Within HSE03, La2Ru2Al2C [C2/m] is found to have a DOS near EF (about ±0.2 eV) of 0.485 states/eV per atom.
Within r²SCAN+SOC, Pb2ZrO2Se2 [I4/mmm] is found to have a computed minimum vertical band gap of 1.436 eV.
Within DFT-PBEsol, the Rh-Al-Sn compound Rh₂Al₂Sn [No. 164] (fixed Rh₂In₂Sn cell) is found to have an incompressibility of 81 GPa.
Ge₅C [No. 69] was studied in DFT-PBEsol, where its computed energy gap equals 0.00 eV.
SrCaTiO4 [Cmcm] (on the lattice of SrCaGeO4) was studied in DFT-PBEsol, where its VRH shear modulus G equals 87.79 GPa, its polycrystalline Young's modulus (Hill) equals 225.9 GPa, its Poisson's ratio νH in the Hill approximation equals 0.286, its longitudinal acoustic velocity (polycrystalline average) equals 7.970 km s⁻¹ and its transverse elastic wave velocity in the polycrystal equals 4.360 km s⁻¹.
Au7Ni3 [C2/m] was studied in MACE-MPA-0 (machine-learned potential), where its incompressibility equals 141 GPa.
Within DFT-PBEsol, Na3P [Pm-3m] is found to have a hole effective mass (harmonic mean over directions) of 1.397 m_e, a VRH shear modulus G of 6.60 GPa, a polycrystalline Young's modulus (Hill) of 17.12 GPa, a C11 of 40.55 GPa and a C12 of 0.82 GPa.
yttrium cobalt phosphide (YCo₂P₂) [No. 129] (fixed YRh₂P₂ cell) was studied in DFT-r2SCAN, where its DOS near EF (about ±0.2 eV) equals 0.540 states/eV per atom, its DOS spin polarization near EF equals -20.36 % and its maximum local spin moment equals 1.092 Bohr magnetons.
Within GW (G0W0 from PBE), the Al-Ni-Rh compound Al₃NiRh [No. 156] is found to have a DOS near EF (about ±0.2 eV) of 0.432 states/eV per atom.
Within DFT-HSE06, Cs₂PdF₃I [No. 38] (remark: doubtful) is found to have a hole effective mass (harmonic mean over directions) of 1.174 m_e.
magnesium aluminum phosphide (MgAl₂P₂) [No. 194] was studied in DFT-PBEsol, where its E_form equals -0.45 eV per atom.
the Ni-Ir-Cu compound Ni₄IrCu₂ [No. 12] was studied in DFT-r2SCAN, where its Debye temperature from elastic constants equals 418.3 K.